First-principles data

Within DFT-r2SCAN, zirconium nitride (Fm-3m) (under [111] uniaxial compressive stress) is found to have an effective elastic modulus of the slowest sound wave at a compressive strain of 18% of 50.1 GPa.
ruthenium monosilicide (Pm-3m) (sheared along [001] on the (110) plane with hydrostatic pressure held at 8 GPa, remaining stresses relaxed, stress and strain referenced to the hydrostatically compressed crystal) was studied in DFT-r2SCAN, where its ρv² of the slowest elastic wave under 7% shear strain equals 95.3 GPa and its ρv² of the slowest elastic wave under 10.5% shear strain equals 86.1 GPa.
Within DFT-r2SCAN, niobium carbide (Fm-3m) (tensile loading in the [111] direction, uniaxial stress state) (remark: past the first instability in r2SCAN) is found to have a minimum eigenvalue of the acoustic tensor at 12.5% tensile strain of 100.4 GPa, a minimum eigenvalue of the acoustic tensor at 15% tensile strain of 71.2 GPa, a minimum eigenvalue of the acoustic tensor at 17.5% tensile strain of 42.3 GPa and a minimum eigenvalue of the acoustic tensor at 27.5% tensile strain of -47.0 GPa.